Q: What does r2SCAN give for CsAuF6 (cesium hexafluoroaurate) (#148)?
A: The mean on site force constant (Cs) is 30 N/m, the mean on site force constant (Au) is 1009 N/m and the mean on site force constant (F) is 157 N/m.

Q: What does r2SCAN+rVV10 give for Ba5P5I3 (#12)?
A: The mean on site force constant (Ba) is 63 N/m, the mean on site force constant (P) is 127 N/m and the mean on site force constant (I) is 35 N/m.

Task: estimate the r2SCAN result for BaSrMo2O8 (#119).
Answer: mean on site force constant (Ba) 127 N/m, mean on site force constant (Sr) 82 N/m, mean on site force constant (Mo) 984 N/m and mean on site force constant (O) 247 N/m

Task: estimate the r2SCAN+rVV10 result for Sn3Se4 (#166).
Answer: mean on site force constant (Sn) 82 N/m and mean on site force constant (Se) 71 N/m

Task: estimate the r2SCAN+rVV10 result for Mg2In2Te5 (#164).
Answer: mean on site force constant (Mg) 53 N/m, mean on site force constant (In) 117 N/m and mean on site force constant (Te) 86 N/m

Q: What does r2SCAN give for La2MoO6 (#14)?
A: The mean on site force constant (La) is 177 N/m, the mean on site force constant (Mo) is 548 N/m and the mean on site force constant (O) is 179 N/m.

Task: estimate the r2SCAN result for Cd2Ge2AsP3 (#5).
Answer: mean on site force constant (Cd) 94 N/m, mean on site force constant (Ge) 196 N/m, mean on site force constant (As) 165 N/m and mean on site force constant (P) 172 N/m

Task: estimate the r2SCAN result for Rb2Zn3O4 (C2/c).
Answer: mean on site force constant (Rb) 55 N/m, mean on site force constant (Zn) 170 N/m and mean on site force constant (O) 154 N/m

Task: estimate the r2SCAN result for In3AlN4 (#8).
Answer: mean on site force constant (In) 256 N/m, mean on site force constant (Al) 254 N/m and mean on site force constant (N) 246 N/m

Task: estimate the r2SCAN result for Zr5Sn4 (P63/mcm).
Answer: mean on site force constant (Zr) 138 N/m and mean on site force constant (Sn) 142 N/m

Q: What does r2SCAN give for LiNi2P2 (#139)?
A: The mean on site force constant (Li) is 21 N/m, the mean on site force constant (Ni) is 143 N/m and the mean on site force constant (P) is 206 N/m.

Task: estimate the r2SCAN result for Li8NbO6 (#2).
Answer: mean on site force constant (Li) 91 N/m, mean on site force constant (Nb) 407 N/m and mean on site force constant (O) 171 N/m

Task: estimate the r2SCAN+rVV10 result for InAlSeS2 (Cmc21).
Answer: mean on site force constant (In) 122 N/m, mean on site force constant (Al) 190 N/m, mean on site force constant (Se) 131 N/m and mean on site force constant (S) 134 N/m

Q: What does r2SCAN+rVV10 give for Ge8Se7S (#2)?
A: The mean on site force constant (Ge) is 92 N/m, the mean on site force constant (Se) is 105 N/m and the mean on site force constant (S) is 104 N/m.

Q: What does r2SCAN give for AuV2S4 (#44)?
A: The mean on site force constant (Au) is 121 N/m, the mean on site force constant (V) is 267 N/m and the mean on site force constant (S) is 191 N/m.

Q: What does r2SCAN+U give for WMoF6 (#148)?
A: The mean on site force constant (W) is 446 N/m, the mean on site force constant (Mo) is 426 N/m and the mean on site force constant (F) is 137 N/m.

Q: What does r2SCAN give for Ti3InO (#63)?
A: The mean on site force constant (Ti) is 166 N/m, the mean on site force constant (In) is 151 N/m and the mean on site force constant (O) is 199 N/m.

Task: estimate the r2SCAN result for LaCuOS (lanthanum copper oxysulfide) (#129).
Answer: mean on site force constant (La) 192 N/m, mean on site force constant (Cu) 34 N/m, mean on site force constant (O) 150 N/m and mean on site force constant (S) 95 N/m

Task: estimate the r2SCAN+rVV10 result for Cu3TaTe2Se2 (#35).
Answer: mean on site force constant (Cu) 80 N/m, mean on site force constant (Ta) 325 N/m, mean on site force constant (Te) 146 N/m and mean on site force constant (Se) 150 N/m

Task: estimate the r2SCAN+rVV10 result for hexagonal barium iodide.
Answer: mean on site force constant (Ba) 48 N/m and mean on site force constant (I) 41 N/m

Q: What does r2SCAN+rVV10 give for PaOBr3 (protactinium oxytribromide) (#12)?
A: The mean on site force constant (Pa) is 328 N/m, the mean on site force constant (O) is 171 N/m and the mean on site force constant (Br) is 69 N/m.

Task: estimate the r2SCAN result for YCuOTe (#129).
Answer: mean on site force constant (Y) 176 N/m, mean on site force constant (Cu) 40 N/m, mean on site force constant (O) 166 N/m and mean on site force constant (Te) 104 N/m

Q: What does r2SCAN give for ErOF (erbium oxyfluoride) (#166)?
A: The mean on site force constant (Er) is 251 N/m, the mean on site force constant (O) is 204 N/m and the mean on site force constant (F) is 107 N/m.

Task: estimate the r2SCAN result for Cd4ZnO5 (#79).
Answer: mean on site force constant (Cd) 140 N/m, mean on site force constant (Zn) 98 N/m and mean on site force constant (O) 112 N/m

Task: estimate the r2SCAN+rVV10 result for PtCr2O8 (#12).
Answer: mean on site force constant (Pt) 652 N/m, mean on site force constant (Cr) 912 N/m and mean on site force constant (O) 290 N/m

Q: What does r2SCAN give for Sc6TaO12 (#148)?
A: The mean on site force constant (Sc) is 177 N/m, the mean on site force constant (Ta) is 220 N/m and the mean on site force constant (O) is 183 N/m.

Task: estimate the r2SCAN result for AgTeO3 (P21/m).
Answer: mean on site force constant (Ag) 51 N/m, mean on site force constant (Te) 516 N/m and mean on site force constant (O) 198 N/m

Task: estimate the r2SCAN result for Y3ONTe2 (Pnma).
Answer: mean on site force constant (Y) 168 N/m, mean on site force constant (O) 171 N/m, mean on site force constant (N) 191 N/m and mean on site force constant (Te) 80 N/m

Q: What does r2SCAN give for PdInTaO6 (P42nm)?
A: The mean on site force constant (Pd) is 577 N/m, the mean on site force constant (In) is 274 N/m, the mean on site force constant (Ta) is 404 N/m and the mean on site force constant (O) is 232 N/m.

Q: What does r2SCAN+rVV10 give for α-GeTe (R3m)?
A: The mean on site force constant (Ge) is 62 N/m and the mean on site force constant (Te) is 79 N/m.

Task: estimate the r2SCAN+U result for LiNbO3-type LiUO3.
Answer: mean on site force constant (Li) 61 N/m, mean on site force constant (U) 458 N/m and mean on site force constant (O) 146 N/m

Q: What does r2SCAN give for AlCrRhO6 (#102)?
A: The mean on site force constant (Al) is 261 N/m, the mean on site force constant (Cr) is 296 N/m, the mean on site force constant (Rh) is 550 N/m and the mean on site force constant (O) is 244 N/m.